Computed values

| Crystal | Symmetry | Theory | DOS(EF) (with SOC) [per eV per atom] |
|---|---|---|---|
| MgPtGa₄ | Cmcm | DFT (r2SCAN) | 0.26 |